BaMgAu2Zn (space group I-4m2), (100) surface, 8.7 Å film by HSE06 -> computed band gap E_g 0.00 eV
Sc4GaC2Sb (space group P-6m2, No. 187) by r²SCAN -> volume 17.6 A^3/atom
Ti4VGa5(110) surface (space group P4/mmm, No. 123), 3.9 Å film by r²SCAN -> net magnetic moment μ 0.61 μB/atom
Ag2ZnAsSe2S2 (space group C2, No. 5) by PET-MAD-S 1.6 (machine-learned potential) -> ΔH_f -0.26 eV atom⁻¹
ordered LiGaSe0.5Te1.5 (space group C2, No. 5) by HSE06 -> ΔH_f -0.82 eV atom⁻¹
CaAu2AgZn2 (space group P-3m1, No. 164) by PET-OMAD-S (machine-learned potential) -> C44 25.96 GPa, Poisson's ratio (Voigt–Reuss–Hill average) 0.332, aggregate compressional wave velocity V_P 3.275 km s⁻¹, v_t (polycrystal) 1.642 km s⁻¹, Θ_D (elastic) 207.4 K
NaCrF6 (space group Fm-3m, No. 225) by r²SCAN -> spin polarisation near the Fermi level 100 %, maximum site-projected spin moment 0.983 μ_B
Pb8Te7Se (space group Fmm2) by PBEsol -> E_mix (ref. PbTe and PbSe, both Cmcm) 4.863 meV per atom
InCrS3, neutral chromium-on-indium antisite (Cr(In)) in a sheet, 20-atom cell by vdW-DF2 (remark: doubtful) -> E_vac − E_CBM 5.69 eV
Ga3NAsSb(100) surface (space group Imm2, No. 44), 7.5 Å film by LDA (remark: doubtful: it includes the strain energy of another functional's geometry) -> specific surface energy 0.52 J/m^2
Rb2CdF4(001) surface (space group I4/mmm, No. 139), 6.9 Å film by PET-MAD-S 1.6 (machine-learned potential) -> specific surface energy 0.25 J/m^2
ordered Cs0.5K1.5MgPb (space group Pm, No. 6) by r²SCAN -> lattice parameter a 7.105 angstrom, b 6.631 angstrom, lattice parameter c 7.439 angstrom
Cr4CoGaS8 (space group F-43m), Bi substituting for S (next to 1 Co and 3 Cr), 1 in 32 by HSE12s (remark: doubtful: the cells may be in different spin or electronic states, so their differences needn't come from the stated change) -> total magnetic moment per cell 61 μ_B
CuO (space group I4/m, No. 87), substitutional aluminum impurity at the copper site (Al(Cu)), 1 in 16 by r²SCAN -> density of states within about 0.4 eV of the Fermi energy 0.553 states/eV per atom
delta-Al3Ni2, substitutional zirconium impurity at the aluminum site (Zr(Al)) (6-fold site), 1 in 18 by r²SCAN -> density of states within about 0.4 eV of the Fermi energy 0.292 states/eV per atom
ordered MgS0.5Se0.5(110) surface (space group I-42d, No. 122), 8.2 Å film by PBEsol+D3 (remark: doubtful: it includes the strain energy of another functional's geometry) -> specific surface energy 0.75 J/m^2
Zn2SSe (space group Pm), P substituting for Se (site 2 of 4), 1 in 8 by r²SCAN -> lattice parameter a 6.776 angstrom, b 3.852 angstrom, lattice parameter c 12.84 angstrom, average bond length at the dopant site (4 nearest neighbors) 2.321 angstrom, lattice volume change on a per-atom basis -0.856 %
ordered Hf2Ge0.5Si0.5(101) surface (space group P4/mcc, No. 124), 4.1 Å film by PBEsol -> specific surface energy 2.24 J/m^2
Ir2O2F3 (space group C2/c, No. 15) by r²SCAN -> density of states within about 0.4 eV of the Fermi energy 0.409 states/eV per atom
Mg3Ta2TiOs6 (space group Cmmm, No. 65) by vdW-DF-cx -> density of states within about 0.4 eV of the Fermi energy 0.742 states/eV per atom
ScPd6Sb (space group P4/mmm, No. 123) by r²SCAN -> density of states within about 0.4 eV of the Fermi energy 0.405 states/eV per atom
Ag4In (space group R-3m, No. 166) by LDA (remark: doubtful: it includes the strain energy of another functional's geometry) -> ΔH_f 0.06 eV atom⁻¹
Pt2ZnSi (space group P21/m, No. 11) by LDA -> density of states within about 0.4 eV of the Fermi energy 0.311 states/eV per atom
Y3RhAl3Sn2 (space group P31m) by r²SCAN -> density of states within about 0.4 eV of the Fermi energy 0.326 states/eV per atom